Calculated properties

amorphous-phase InGaZnO4, O atom (bonded to 2 Ga and 1 Zn; 3.90 Å from the defect) at interstitial H (charge -1; as H on metal; nearest metals Zn at 1.8 Å, In at 2.0 Å, Ga at 2.8 Å, Ga at 3.1 Å and In at 3.2 Å) | HSE06 on r2SCAN geometries (remark: such values missed their lab check; a learned potential made the glass; usually not the lowest form at this charge) | oxygen-17 quadrupolar coupling C_Q: 6.13 MHz